Calculations on Ir2ZnB (space group Cmcm) with r2SCAN yield an electric field gradient V_zz at Ir of -11.5 ×10²¹ V/m², a quadrupole asymmetry parameter for iridium of 0.79, an absolute value of eQV_zz/h at the iridium nucleus of 227 MHz and a maximum iridium nuclear quadrupole resonance (NQR) frequency of 125 MHz.
Calculations on Pd5AuGe (space group P4/mmm) with r2SCAN yield an electric field gradient V_zz at Au of 2.61 ×10²¹ V/m², a quadrupole asymmetry parameter for gold of 0.00, an absolute value of eQV_zz/h at the gold nucleus of 34.5 MHz and a maximum gold nuclear quadrupole resonance (NQR) frequency of 17.3 MHz.